Compound, Space group, Functional, Cohesive energy [eV per atom], experimental value
rock-salt BaTe, Fm-3m, DFT (r2SCAN), 4.27, "cohesive energy 707 kJ/mol, or 3.66 eV per atom (heats of formation)"